Simulation summary

Crystal; Symmetry; Method; Magnetic moment [Bohr magnetons per atom]
NiCoO5P; No. 15; r²SCAN; 0.00